DFT results

* hexagonal ZrN (zirconium nitride) (space group P6₃/mmc): r2SCAN+rVV10 N(E) within ~0.2 eV of EF 0.318 states/eV per atom
* tetragonal BaMgBiCl (space group P4/nmm), at a pressure of 1 GPa: GGA-PBEsol N(E) within ~0.2 eV of EF 0.290 states/eV per atom
* NbAg (space group Pmma), on the lattice of NbRh: GGA-PBEsol N(E) within ~0.2 eV of EF 0.675 states/eV per atom, ⟨vF⟩ 4.792 10⁵ m/s
* NiHg4 (space group Im-3m), at 6 GPa: GGA-PBEsol (remark: doubtful) N(E) within ~0.2 eV of EF 0.284 states/eV per atom
* monoclinic CoNiAl₂ (space group P2/m), biaxially strained by -0.75% in the (010) plane: GGA-PBE N(E) within ~0.2 eV of EF 0.703 states/eV per atom, ⟨vF⟩ 3.396 10⁵ m/s, spin polarisation of the electronic states near the Fermi level -35.19 %, largest atomic spin magnetic moment 0.663 Bohr magnetons, strain-induced change in total energy 1.093 meV/atom, average in-plane normal stress (+ tensile, − compressive) -1.885 GPa
* hexagonal TaNbN₂ (space group P-6m2), biaxially strained by +1.2% in the (10-10) plane: WC N(E) within ~0.2 eV of EF 0.188 states/eV per atom, ⟨vF⟩ 4.338 10⁵ m/s
* NbWS2Se2 (space group P3m1): r2SCAN+rVV10 N(E) within ~0.2 eV of EF 0.443 states/eV per atom
* rhombohedral AlNi₂Cu₂ (space group R-3m): GGA-PBEsol N(E) within ~0.2 eV of EF 0.642 states/eV per atom
* tetragonal Ni₂NH (space group P-4m2): BLYP (remark: doubtful) N(E) within ~0.2 eV of EF 0.284 states/eV per atom
* PtHf3C3Sn (space group P3m1), at 6 GPa: GGA-PBEsol N(E) within ~0.2 eV of EF 0.261 states/eV per atom
* orthorhombic PdAuSn₈ (space group C222), biaxially strained by -1% in the (001) plane: AM05 (remark: doubtful: the k-mesh, or the interpolation on it, may be too coarse) N(E) within ~0.2 eV of EF 0.369 states/eV per atom
* SrVS3 (space group P63/mmc): GGA-PBE N(E) within ~0.2 eV of EF 0.714 states/eV per atom, spin polarisation of the electronic states near the Fermi level 79.20 %, largest atomic spin magnetic moment 0.759 Bohr magnetons
* CeMg2Si2-type BaPd₂As₂: vdW-DF-C09 N(E) within ~0.2 eV of EF 0.422 states/eV per atom
* NiAs-type PtSn (space group P63/mmc): GGA-PBEsol N(E) within ~0.2 eV of EF 0.367 states/eV per atom, ⟨vF⟩ 9.878 10⁵ m/s
* ZrSnSe₄, two-dimensional structure, +2% in-plane uniaxial strain perpendicular to the shortest lattice vector, other dimensions fixed: r2SCAN meta-GGA N(E) within ~0.2 eV of EF 0.163 states/eV per atom
* orthorhombic TaNb₃C₄ (space group Pmmm), uniaxial strain ∥ [001]: +3%: GGA-PBE N(E) within ~0.2 eV of EF 0.352 states/eV per atom
* Ag (space group Fm-3m): GGA-PBE (remark: doubtful) N(E) within ~0.2 eV of EF 0.268 states/eV per atom
* C49 titanium disilicide, -3% [010] uniaxial strain, lateral dimensions fixed: GGA-PBEsol N(E) within ~0.2 eV of EF 0.267 states/eV per atom
* fluorite-type titanium hydride: DFT-LDA N(E) within ~0.2 eV of EF 0.558 states/eV per atom, ⟨vF⟩ 1.960 10⁵ m/s
* CsCl-type SrCd: GGA-PBE N(E) within ~0.2 eV of EF 0.750 states/eV per atom, ⟨vF⟩ 5.530 10⁵ m/s, Drude plasma energy ħω_p averaged over directions 4.777 eV, ρ × λ (directional average) 14.88 10⁻¹⁶ Ω m²
* monoclinic AgCu₅Sn₂ (space group Pm), ε_biax = +1% in the (001) plane, all other strains zero: DFT-LDA N(E) within ~0.2 eV of EF 0.269 states/eV per atom, strain-induced change in total energy 2.246 meV/atom, average in-plane normal stress (+ tensile, − compressive) 2.739 GPa
* cubic La₃InB (space group Pm-3m), in the La₃InC lattice: WC N(E) within ~0.2 eV of EF 0.957 states/eV per atom
* tetragonal PbSnCdS₃ (space group I4mm): GGA-PBE N(E) within ~0.2 eV of EF 0.043 states/eV per atom
* InGa3N3As (space group P3m1): GGA-PBE (remark: doubtful: the k-mesh, or the interpolation on it, may be too coarse) N(E) within ~0.2 eV of EF 0.117 states/eV per atom
* tetragonal LaVO₂S (space group P4/mmm), at a pressure of 4 GPa: r2SCAN meta-GGA N(E) within ~0.2 eV of EF 0.406 states/eV per atom, spin polarisation of the electronic states near the Fermi level 79.95 %
* CsCl-type LiAg (space group Pm-3m): GGA-PBEsol N(E) within ~0.2 eV of EF 0.293 states/eV per atom, melting point 646.0 K
* orthorhombic Mn₃SeTe₂ (space group Imm2): GGA-PBE N(E) within ~0.2 eV of EF 0.372 states/eV per atom, spin polarisation of the electronic states near the Fermi level -38.35 %, largest atomic spin magnetic moment 4.796 Bohr magnetons
* tetragonal TaRuN (space group P4/nmm): GGA-PBEsol N(E) within ~0.2 eV of EF 0.717 states/eV per atom, Hill shear modulus 165.8 GPa, modulus of elasticity (Hill average) 424.4 GPa, c11 554.9 GPa, c12 281.6 GPa, c13 195.4 GPa
* rhombohedral HfCrCSi (space group R3m): r2SCAN meta-GGA N(E) within ~0.2 eV of EF 0.540 states/eV per atom, ⟨vF⟩ 2.498 10⁵ m/s
* trigonal MgAu₂C₂ (space group P-3m1): GGA-PBEsol N(E) within ~0.2 eV of EF 0.529 states/eV per atom
* orthorhombic Pb₂Si (space group Imm2), uniaxial strain ∥ [100]: +0.75%: GGA-PBE N(E) within ~0.2 eV of EF 0.218 states/eV per atom, strain-induced change in total energy 0.133 meV/atom, stress along the uniaxial loading direction (positive for tension) 0.164 GPa
* cubic Fe₃Co (space group Pm-3m), in the Fe₃Pt lattice: DFT-LDA N(E) within ~0.2 eV of EF 1.411 states/eV per atom, ⟨vF⟩ 2.395 10⁵ m/s, spin polarisation of the electronic states near the Fermi level -66.20 %, largest atomic spin magnetic moment 2.602 Bohr magnetons